Calculated properties

| formula | symmetry | case | functional | remark | isotropic ¹⁷⁷Hf hyperfine coupling a [MHz] | axial ¹⁷⁷Hf hyperfine coupling b (A∥ = a + 2b) [MHz] |
|---|---|---|---|---|---|---|
| HfO2 | Pca21, no. 29 | Si–C complex (Si_Hf–C_O), charge -1, spin 1/2, on the O site with 4 Hf at a mean 2.18 Å, about C1 symmetry, nucleus: Hf with 6 O at 2.04 to 2.35 Å and 1 C at 2.33 Å, 2.33 Å from the atom with the most spin | PBEsol on HSE06 geometries | this charge is never the stable one; the electron may be partly the host's own; the isotropic part lacks core polarization | 62.8 | 9.86 |